Computed values

When an Al-site vacancy next to Hf at the Al position in aluminium nitride (charge 0, spin 1, about Cs symmetry, nucleus: Al with 4 N at 1.87 to 1.89 Å, 1.87 Å from the atom with the most spin, mean of 2 alike, the higher in isotropic coupling's size of 2 such) is calculated with r²SCAN on HSE06 geometries, the ²⁷Al CQ is 2.80 MHz and the net spin within the atom's Voronoi cell is -0.002 electrons. When C on O's site next to F on O's site in alpha-Al2O3 (R-3c) (charge +1, spin 1, about C1 symmetry, nucleus: Al with 5 O at 1.85 to 1.99 Å and 1 C at 1.97 Å, 1.97 Å from the atom with the most spin) is calculated with DD-PBE0 on HSE06 geometries (remark: the ground state is unsure), the ²⁷Al CQ is -7.77 MHz and the net spin within the atom's Voronoi cell is 0.040 electrons.